{"formula": "Pd6SSe", "sg": "Amm2, #38", "xc": "HSE06 hybrid DFT", "average DOS within approximately ±0.4 eV of the Fermi level [states/eV per atom]": 0.289}